1. F8 Pb2 Rh1 (P$\bar{1}$): HSE06 hybrid DFT theoretical VBM–CBM gap 1.74 eV
2. Ge3 Pd1 Y3 (C2/m): r2SCAN meta-GGA Ge 4p orbital occupancy per atom 3.0, mean energy of the filled germanium 4p states measured from the Fermi level -2.73 eV